Simulation summary

1. KNaNpCl6 in P-31c: r²SCAN+rVV10 shifted to the HSE06 gap ordinary index no at 589 nm (E ⊥ c) 1.68, refractive index for 589 nm light polarised parallel to the c-axis 1.67
2. thortveitite-type Sc2Ge2O7 in C2/m: HSE06 hybrid DFT calculated minimum direct band gap 6.36 eV, calculated electronic band gap Eg with SOC included 6.33 eV
3. Na2NpGeO6 in P4_2/m: r²SCAN+U mean net atomic charge of Na from Bader analysis 0.90 e, mean net atomic charge of Np from Bader analysis 2.90 e, mean net atomic charge of Ge from Bader analysis 2.43 e, mean net atomic charge of O from Bader analysis -1.19 e
4. NiMn2O4 in P1: r²SCAN+U dNN(Mn–O) 1.88 Å, dNN(Ni–O) 1.97 Å